| compound | space group | case | method | remark | result |
|---|---|---|---|---|---|
| K2LiAlH6 | R-3m | Li vacancy | HSE06 | further charges may be stable | (+/-) charge transition level above the VBM 1.70 eV; (+/-) charge transition level below the CBM 1.99 eV |
| filled skutterudite CeFe4P12 | Im-3 | Ge on P's site | r2SCAN with HSE06 band edges | - | (0/-) charge transition level above the VBM 0.01 eV; (0/-) charge transition level below the CBM 1.15 eV |
| Ti<sub>2</sub>Ru<sub>3</sub>As<sub>2</sub> | R3m, rhombohedral | Si at the As position (Si<sub>As</sub>), Wyck. 3a, frac. coords. 0 0 0.25 | r2SCAN with HSE06 band edges | - | (0/-) charge transition level above the VBM 0.00 eV; (0/-) charge transition level below the CBM 0.89 eV |
| Rb2NaHoF6 | I4/m | O on F's site, site 4e at 0 0 0.26 | HSE06 | 4f levels left out | (2+/+) charge transition level above the VBM 0.70 eV; (2+/+) charge transition level below the CBM 8.19 eV; (+/0) charge transition level above the VBM 2.01 eV; (+/0) charge transition level below the CBM 6.88 eV; (0/-) charge transition level above the VBM 4.80 eV; (0/-) charge transition level below the CBM 4.09 eV |
| ZrTiO4 | P2/c | Al on Zr's site | DD-RSH-CAM | - | (+/0) charge transition level above the VBM 1.19 eV; (+/0) charge transition level below the CBM 4.44 eV; (0/-) charge transition level above the VBM 1.43 eV; (0/-) charge transition level below the CBM 4.20 eV |
| β-Si<sub>3</sub>N<sub>4</sub> | - | vacancy–H defect pair (V<sub>N</sub>–H<sub>i</sub>) | HSE06 | v_N–H_i(-4) may not be converged; at or just beyond a band edge in HSE06 | (3-/4-) charge transition level above the VBM 5.90 eV; (3-/4-) charge transition level below the CBM -0.12 eV |
| cubic Sc2O3 | Ia-3 | interstitial Fe | r2SCAN with HSE06 band edges | further charges may be stable | (+/0) charge transition level above the VBM 4.74 eV; (+/0) charge transition level below the CBM 0.95 eV |
| CuGa<sub>2</sub>AsS<sub>2</sub> | I-4m2, tetragonal | C at the As position (C<sub>As</sub>) | r2SCAN with HSE06 band edges | - | (0/-) charge transition level above the VBM 0.07 eV; (0/-) charge transition level below the CBM 1.09 eV |